HSE06 predicts that NaGeNbO5 in P21/c has a calculated band-gap energy of 4.88 eV. HSE06 gives FeCdCaF6 in P42nm a calculated minimum direct band gap of 2.83 eV. r²SCAN gives Au2AgBa8P in P2/m a calculated band-gap energy of 0.00 eV. r²SCAN predicts that NiAuZn in Cm has a V/N of 13.7 A^3/atom. r²SCAN gives Cr5InSe8 in C2/m a NN Cr–Se separation of 2.49 Å and a NN In–Se separation of 3.44 Å. r²SCAN+rVV10 gives C22H12S in P21 an occupation n_2p per C atom of 3.0, an occupation n_1s per H atom of 0.7, a centre of gravity of the occupied H 1s states with respect to the top of the valence band of -6.57 eV, an occupation n_3p per S atom of 4.0 and a centre of gravity of the occupied S 3p states with respect to the top of the valence band of -4.30 eV. r²SCAN+rVV10 gives ordered AgGaTe1.5Se0.5 in C2 a valence-band hole effective mass at an angle of 27° to the reciprocal axis a* of 0.22 m_0, a hole eff. mass (b direction) of 0.58 m_0 and a valence-band hole effective mass at an angle of 27° to c of 0.76 m_0. r²SCAN gives Sr4YIn5 in P4/mmm an E_form of -0.55 eV per atom. r²SCAN+rVV10 gives Y5Ge2Sb2 in Cmce a NN Y–Ge separation of 2.92 Å and a NN Y–Sb separation of 3.08 Å. r²SCAN gives GaZn4Ag3La2 in P-4m2 a mean atoms-in-molecules (AIM) basin volume for La of 23.7 Å^3, a mean atoms-in-molecules (AIM) basin volume for Ag of 23.1 Å^3, a mean atoms-in-molecules (AIM) basin volume for Zn of 17.5 Å^3 and a mean atoms-in-molecules (AIM) basin volume for Ga of 20.3 Å^3. r²SCAN gives InBiO3 in Pnma a mean net atomic charge of Bi from Bader analysis of 1.91 e, a mean net atomic charge of In from Bader analysis of 1.96 e and a mean net atomic charge of O from Bader analysis of -1.29 e. HSE06 gives Pd2OF3 in Pm a calculated band-gap energy of 0.83 eV. r²SCAN predicts that ordered Ba0.25Sr0.75Pt2 in R3m has a CIE L* of 83, an a* (CIELAB colour) of -5, a b* of 13 and a C*ab of 13. r²SCAN gives BiAl5Sr5 in P-6m2 (remark: metallic, and in good metals electrons carry most of the heat) a B/G of 1.55, a longitudinal wave speed cL of 4.12 km s⁻¹, a shear-wave speed cs of 2.43 km s⁻¹, a vm of 2.69 km s⁻¹, a Debye temperature θD of 260 K and an amorphous limit of the lattice thermal conductivity of 0.53 W/(m·K). r²SCAN gives PtPd2As in Cmcm an occupation n_4d per Pd atom of 9.2, a normalized first moment of the occupied Pd 4d projected density of states about EF of -3.06 eV, an occupation n_5d per Pt atom of 9.0, a normalized first moment of the occupied Pt 5d projected density of states about EF of -3.22 eV, an occupation n_4s per As atom of 1.6 and a normalized first moment of the occupied As 4s projected density of states about EF of -12.57 eV. r²SCAN gives Ir12La2P7 in P-6 an ε″ (interband, 0.5 eV) of 44, an ε″ (interband, 0.75 eV) of 23, an ε″ (interband, 1 eV) of 19, an ε″ (interband, 1.25 eV) of 25, an ε″ (interband, 1.5 eV) of 21 and an ε″ (interband, 2 eV) of 19. r²SCAN gives Hf3Si in I4/mmm an unscreened plasma energy of the conduction electrons of 4.09 eV, a lowest of the three principal unscreened plasma energies of 3.45 eV, a ħω of the lowest plasmon of 17.40 eV, a LSPR quality factor −ε′/ε″ (λ = 633 nm) of 0.04, a percentage of solar radiation absorbed by an opaque slab of 41 % and a visible light transmission (VLT) through a 10 nm film of 25 %. HSE06 predicts that IrCo3 in Pmmn has a calculated band-gap energy of 0.00 eV. r²SCAN+rVV10 gives NbFeTe2 in P21/c an absolute value of the spin moment μS at the Fe site (SOC included) of 2.51 Bohr magnetons, an absolute value of the spin moment μS at the Nb site (SOC included) of 0.38 Bohr magnetons and a net spin moment with SOC of 1.99 μB per formula unit. r²SCAN predicts that Al3Co2Fe in P4/mmm has an ε″ (interband, 0.5 eV) of 28, an ε″ (interband, 0.75 eV) of 25, an ε″ (interband, 1 eV) of 32, an ε″ (interband, 1.25 eV) of 30, an ε″ (interband, 1.5 eV) of 24 and an ε″ (interband, 2 eV) of 19. r²SCAN predicts that Mg4Co7P6 in Im-3m has a g(EF) of 0.32 per eV per atom. r²SCAN gives HfCu2Ga2 in P4/nmm a C_abs/V of a small sphere in water (400–700 nm) of 15 μm²/μm³ and a C_abs/V of a small sphere in water (700–1350 nm) of 6.7 μm²/μm³. r²SCAN gives Ni3Er2B6 in Cmmm a total magnetization excluding 4f moments of 0.52 μB per formula unit, a magnetization excluding 4f moments of 0.054 T and a percent spin polarization at the Fermi level excluding 4f moments of 15. r²SCAN+rVV10 predicts that IrFeSr2 in R3m has a slope of ln(magnetic moment) vs. ln(volume) of 0.14 and a hydrostatic bulk modulus of 26.1 GPa.